First-principles data

| Formula | Symmetry | System | Theory | Remark | Result |
|---|---|---|---|---|---|
| trigonal BaMg2P2 | P-3m1, #164 | - | r2SCAN+rVV10 | - | magnetic moment per atom 0.0 μB per atom |
| CdZn7(O2)8 | R-3 | - | r2SCANh | - | average volume per atom 10 Å^3/atom |
| tetragonal DyCr4Al8 | I4/mmm, #139 | - | r2SCAN meta-GGA | 4f moments left out | maximum magnetic moment on an individual atom 2.89 μ_B; μ_0M 0.00 T; magnitude of the spin polarisation P at the Fermi energy 0.00 %; energy by which FM order is favored over the best competing order -407 meV per magnetic atom |
| BiTeSe4 | P2/m | (100) surface | r2SCAN+rVV10 | - | vacuum work function 5.8 eV |
| tetragonal LaBiOS2 | - | - | r2SCAN+rVV10 | - | formation energy per atom -2.0 eV/atom |
| hexagonal ScAuIn | P-62m, #189 | - | r2SCAN meta-GGA | - | D_calc 9.68 g/cm3; energy above the lowest-energy combination of other phases 5 meV atom⁻¹; cohesive energy 4.03 eV/atom; DOS(E_F) 0.22 per eV per atom |
| monoclinic KTl2BS3 | P21/m, #11 | - | an optimally tuned hybrid (PBE-based, with a spin-orbit correction) | - | calculated optimally tuned hybrid-functional separation between the lowest direct gap and the fundamental gap 0.00 eV |
| KLaSiSe4 | P21 | - | r2SCAN+rVV10 | - | bulk modulus K 24 GPa |